DFT results

vdW-DF2 predicts that a neutral Cu-on-Ni antisite in Pt2NiCu5 in Pbam (32-atom cell, from the pure elements) (remark: doubtful: it includes the strain energy of another functional's geometry) has a defect formation enthalpy ΔHf of -0.11 eV.
SevenNet-0 (machine-learned potential) predicts that a neutral iridium-site vacancy (V_Ir) (4-fold site) in Cr2Ir3B5 in #44 (50-atom supercell, elemental reference states) has a defect formation enthalpy ΔHf of 2.22 eV.
DFT-PBEsol gives a neutral zinc-site vacancy (V_Zn) (site 2 of 3) in ordered Hg0.25Zn0.75Te in #6 (32-atom supercell, elemental reference states) a defect formation enthalpy ΔHf of 2.01 eV.
vdW-DF-C09 predicts that a neutral Na interstitial in NaBiZr2O6 in C2/m (30-atom cell, from the pure elements) (remark: doubtful: it includes the strain energy of another functional's geometry) has a defect formation enthalpy ΔHf of -0.26 eV.
DFT-r2SCAN predicts that a neutral palladium-site vacancy (V_Pd) (next to 2 Co, 6 Ni and 4 Pd) in Co2Pd3Ni3 in #8 (24-atom supercell, elemental reference states) has a defect formation enthalpy ΔHf of 1.41 eV.
DFT-r2SCAN gives a neutral calcium-site vacancy (V_Ca) in ordered Sr0.5Ca0.5Bi3 in #123 (32-atom supercell, elemental reference states) (remark: doubtful) a defect formation enthalpy ΔHf of 2.06 eV.
MACE-MPA-0 (machine-learned potential) gives a neutral Sn interstitial in La8Sn5P in I-4 (28-atom cell, from the pure elements) a defect formation enthalpy ΔHf of 0.59 eV.
DFT-PBEsol predicts that a neutral native yttrium interstitial (Y_i) in Y3NiIn3Si2 in #157 (27-atom supercell, elemental reference states) has a defect formation enthalpy ΔHf of 4.25 eV.